Crystal  Symmetry  System  Theory  Remark  Result  experimental value
LaIn3  Pm-3m  -  LDA  doubtful  mean Fermi speed 5.800 10⁵ m/s  -
HfAuGa  P-6m2  biaxially strained by +1.5% in the (0001) plane  PBE  -  average DOS within approximately ±0.2 eV of the Fermi level 0.483 states/eV per atom; E(ε) − E(0) 6.388 meV/atom; mean in-plane normal stress in the tension-positive convention 3.846 GPa  -
MoSeTe  -  two-dimensional crystal  PBE  without LO-TO splitting  highest phonon wavenumber at q = 0 (without LO–TO splitting) 316 cm⁻¹  -
Mn4ZnO8  C2/m  -  RPBE  -  total magnetic moment per atom 0.15 μ_B/atom  -
Nb2O5  Pbam  +1% uniaxial strain parallel to [010]  r²SCAN  -  calculated band gap 3.05 eV  Nb2O5 (phase not stated): band gap = 3.4 eV (n-type)
WTiV2O8  C2/m  -  r2SCAN+rVV10  -  total magnetic moment per atom 0.33 μ_B/atom  -
SnGeTi4O12  C2  -  LAK  doubtful: it includes the strain energy of another functional's geometry  ΔH_f -2.74 eV atom⁻¹  -
L12 AuCu3  Pm-3m  +3% uniaxial strain along [001]  EAM (force field)  -  lowest zone-center optical phonon frequency (negative if imaginary) 114.0 cm⁻¹  -
WAl5  P6_322  +1.6% uniaxial strain parallel to [0001]  PET-MAD-S 1.6 (machine-learned potential)  -  E(ε) − E(0) 2.751 meV/atom; axial stress under uniaxial loading (tensile positive) 3.789 GPa  -
Nb3Al3C5  P6_3/mmc  -  PBEsol  -  B_0 233 GPa  -
WO3  Pm-3m  -3% uniaxial strain along [110]  PBE  -  ρ_calc 6.937 g/cm3; mean nearest-neighbour (NN) spacing 1.907 Å; shortest O nearest-neighbour distance 1.904 Å; distance from oxygen to the furthest atom in its first coordination sphere 1.915 Å; ⟨ε_⊥⟩ 1.021 %  unstrained WO3 (P21/c): density = 7.16 g/cm³
SnTe  -  two-dimensional crystal  HSE06@PBE  doubtful: the k-points may have missed a band edge, or a crossing of bands  electron affinity (EA) 3.15 eV  -
WCrN2  P3m1  fixed WMoN2 cell  PBEsol  -  average DOS within approximately ±0.2 eV of the Fermi level 0.321 states/eV per atom; mean Fermi speed 3.009 10⁵ m/s; DOS spin polarization near E_F 26.76 %; max. atomic spin moment m_s 1.621 μ_B  -
AuCr2RuO4  C2/m  -  PBE  not the ground state  mean atomic volume 11.7 Å3/atom  -
alpha-Ti  P63/mmc  +4.5% uniaxial strain along [11-20], other dimensions held  PBEsol  -  mean nearest-neighbour (NN) spacing 2.847 Å; shortest Ti nearest-neighbour distance 2.847 Å; distance from titanium to the furthest atom in its first coordination sphere 3.027 Å  -
ordered Sn0.1Ge0.9  Imm2  -  PBEsol  -  ΔH_f 0.02 eV atom⁻¹  -
PdMnSb  I-4m2  -  PBE  not the ground state  total magnetic moment per atom 0.00 μ_B/atom  PdMnSb (C1b, F-43m): saturation moment per atom = 1.32 μB
InTe  -  sheet  SCAN  -  electron affinity (EA) 4.05 eV  -
Al2CS  P3m1  biaxially strained by -1.6% in the (11-20) plane  HSE06  -  calculated lowest direct bandgap 3.285 eV  -
ordered Ge0.4Si0.6  R3m  biaxially strained by -2.4% in the (0001) plane  PBE  -  mean atomic volume 20.8 Å3/atom  -
Mg2ZnO3  P-3m1  +1.6% uniaxial strain parallel to [0001]  AM05+U  without LO-TO splitting  highest phonon wavenumber at q = 0 (without LO–TO splitting) 618 cm⁻¹  -
Zr2CoCu  Pm  +1.5% uniaxial strain parallel to [001]  LDA  -  average DOS within approximately ±0.2 eV of the Fermi level 0.881 states/eV per atom; mean Fermi speed 2.275 10⁵ m/s  -
GaBi3Al4O12  R3  -  SevenNet-l3i5 (machine-learned potential)  -  elastic constant C44 66.00 GPa; Poisson's ratio (Voigt–Reuss–Hill average) 0.273; aggregate compressional wave velocity V_P 5.728 km/s; polycrystalline shear wave velocity 3.199 km/s; Debye temperature from elastic wave velocities 478.0 K  -
ordered Al0.75Ga0.25Sb  P-43m  biaxially strained by +2% in the (001) plane  PBE+D3(BJ)  -  calculated band gap 0.31 eV  -
Ca3MgO4  P4/mmm  -  r²SCAN  -  elastic constant C33 242.1 GPa; elastic constant C44 86.38 GPa; Poisson's ratio (Voigt–Reuss–Hill average) 0.213; aggregate compressional wave velocity V_P 8.392 km/s; polycrystalline shear wave velocity 5.067 km/s; Debye temperature from elastic wave velocities 712.5 K  -
ordered Ge0.5Si0.5C  P6_3mc  fixed SnSiC2 cell  GW (G₀W₀@PBE)  -  calculated band gap 2.68 eV  -
RbFeRhF6  Imma  -  PBE+U  -  ΔH_f -2.44 eV atom⁻¹  -
ScZrC2  R-3m  -  SevenNet-0 (machine-learned potential)  -  lowest zone-center optical phonon frequency (negative if imaginary) 191.0 cm⁻¹  -
Cr3Si  Fm-3m  +3% biaxial strain in (110), no Poisson relaxation  PBEsol  doubtful  total magnetic moment per atom 0.43 μ_B/atom  -
MgGeO3  C2/m  fixed MgSiO3 cell  rigid-ion Morse (force field)  -  B_0 193 GPa  unstrained MgGeO3 (ilmenite, R-3): bulk modulus = 195 GPa (powder, isothermal, diamond anvil cell XRD)
monoclinic NaOH  -  -  PET-OMAD-S (machine-learned potential)  -  lowest zone-center optical phonon frequency (negative if imaginary) -288.9 cm⁻¹  -
AuTa  P4/mmm  fixed AuCu cell  PBEsol  -  average DOS within approximately ±0.2 eV of the Fermi level 0.677 states/eV per atom; mean Fermi speed 6.192 10⁵ m/s; shear modulus (VRH average) 127.1 GPa; Young's modulus (Voigt–Reuss–Hill average) 349.6 GPa; elastic constant C11 520.4 GPa; elastic constant C12 387.2 GPa  -